With PBEsol+DMFT, we obtain for cubic ScTiMn4 (space group No. 216) a largest lasting moment of a d shell in the paramagnet of 0.788 μB and a largest instantaneous moment of a d shell of 2.215 μB.